At the SCAN level, Ir2PdIn2Ga (I4mm) (remark: doubtful: it includes the strain energy of another functional's geometry) shows an energy of mixing from Ir2PdGa3 and Ir2PdIn3 in the P4/mmm structure of 32.78 meV/atom.